DFT results

| Compound | Symmetry | Theory | Remark | Result |
|---|---|---|---|---|
| Ni4Co4Fe | I4/mmm | r2SCAN meta-GGA | - | nearest neighbours (Co–Ni) 2.44 Å; nearest neighbours (Fe–Ni) 2.47 Å |
| Mn2MgC | P6_3/mmc | r2SCAN meta-GGA | - | wavelength (dip in reflectance) 410 nm; reflectance (dip in reflectance) 39 % |
| BrCl | Cmcm | r²SCAN+rVV10 | - | bulk modulus 13 GPa |
| La5InTe4 | I4/m | r²SCAN+rVV10 | - | permittivity at 633 nm (ε1) 0.83; permittivity at 633 nm (ε2) 8.1 |
| LaRh3Bi2 | P21/m | r2SCAN meta-GGA | - | reflectance (450 nm) 42 %; reflectance (550 nm) 44 %; reflectance (633 nm) 50 %; reflectance (650 nm) 51 % |
| SnNiMg4 | Immm | r2SCAN meta-GGA | - | interband ε2 (0.5 eV) 49; interband ε2 (0.75 eV) 34; interband ε2 (1 eV) 30; interband ε2 (1.25 eV) 54; interband ε2 (1.5 eV) 53; interband ε2 (2 eV) 33 |
| Bi2ZnMgNa2 | Ibam | r²SCAN+rVV10 | - | electron density of states mass 0.36 m_e; effective density of conduction states at 300 K 5.5e+18 per cm³; distance to the next conduction band 0.25 eV; hole mass 0.30 m_e; hole density of states mass 1.3 m_e; effective density of valence states at 300 K 3.7e+19 per cm³ |
| LuMnGe2 | Cmmm | r2SCAN meta-GGA | - | electrons per atom (filled shells, Ge 4s) 1.4; band centre from the Fermi level (filled shells, Ge 4s) -8.78 eV; electrons per atom (filled shells, Ge 4p) 3.0; band centre from the Fermi level (filled shells, Ge 4p) -3.08 eV |
| CeGe2O6 | C2/c | HSE06 hybrid DFT | - | theoretical band gap 3.96 eV |
| CePt | Cmcm | r2SCAN meta-GGA | One compound that might be among its lowest competing phases, Ce5Pt4 (structure by analogy, space group Pnma, with 36 atoms in its primitive cell), went uncalculated, so the energy above the hull may be too low | energy above hull 0.0 meV/atom |
| DyTb2Cs3S6 | C2/m | r²SCAN+rVV10 | - | hole mass (along b) 0.70 m_e; hole mass (along a) 0.70 m_e; hole mass (normal to the ab plane) 4.8 m_e |
| LaGaAl2 | Amm2 | r2SCAN meta-GGA | - | states at the Fermi level 0.32 per eV per atom |